{"compound": "cesium actinium telluride (CsAcTe2)", "space_group": "No. 166", "method": "DFT (r2SCAN)", "m_h* (harmonic average over directions) [mₑ]": 0.538}
{"compound": "CaY2O4", "space_group": "Cmcm", "method": "DFT (LDA)", "remark": "doubtful", "m_h* (harmonic average over directions) [mₑ]": 1.270}